Compound; Space group; Method; Density of states at the Fermi level [per eV per atom]
Ca3Pu2TaN6; #12; r2SCAN meta-GGA; 0.34
ordered In1.5Ga4.5Sn; #71; r2SCAN meta-GGA; 0.37
MgPd5Au6; #71; r2SCAN meta-GGA; 0.31
V12PdPt3; #47; r2SCAN meta-GGA; 1.05
Sc2Ag2Zn15; #166; r2SCAN meta-GGA; 0.36
MgMn3Rh4; Pmmm; r2SCAN meta-GGA; 0.73
BaAsN; #12; r2SCAN+rVV10; 0.49
LaCuAsP; #139; r2SCAN meta-GGA; 0.19
La2Cu4AgSn3; #115; r2SCAN meta-GGA; 0.37
Sr2Pt3InGe4; #115; r2SCAN meta-GGA; 0.37
Y4Pd2Zn; R-3m; r2SCAN meta-GGA; 0.61
Ba2InGa4Sn3; #115; r2SCAN meta-GGA; 0.28
La4Rh3Ge; Pmm2; r2SCAN meta-GGA; 0.54
Ti2W3Si4; #14; r2SCAN meta-GGA; 0.58
Lu2CoGe2; #12; r2SCAN meta-GGA; 0.47
La3Rh7P2; #65; r2SCAN meta-GGA; 0.45
BaPdCuIn; R3m; r2SCAN meta-GGA; 0.57
Pd7Pt5; #12; r2SCAN meta-GGA; 1.38
Mn2F5; #15; r2SCAN+U; 0.097
Ni3Pt4In; #51; r2SCAN meta-GGA; 0.66
Y3CuAl3; #12; r2SCAN meta-GGA; 0.63
ordered ScIn0.5Al0.5; #65; r2SCAN meta-GGA; 0.54
Mn5Si; #12; r2SCAN meta-GGA; 0.53
MgPt5P; #123; r2SCAN meta-GGA; 0.39